crystal, system, functional, remark, equilibrium charge state at E_F = E_VBM of Si [e], stable charge q with the Fermi energy at the bottom of the Si conduction band [e]
Si dangling bond (backed by two Si and one O) near the interface of SiO2 on Si(001) under 1.5% biaxial tension, "in the silicon, 0.8 Å away from interface 2", hybrid DFT (HSE06), one site in one model; shallow levels aren't counted, 1, 0.00